Simulation summary

Q: What does r²SCAN with semicore states give for an In atom (bonded to 5 O at 2.11 to 2.30 Å) in amorphous In-Zn oxide (In:Zn = 2:1) (defect-free, quenched sample 3) (remark: such values missed their lab check, which had only other elements; a learned potential made the glass)?
A: The ¹¹⁵In C_Q is -93 MHz.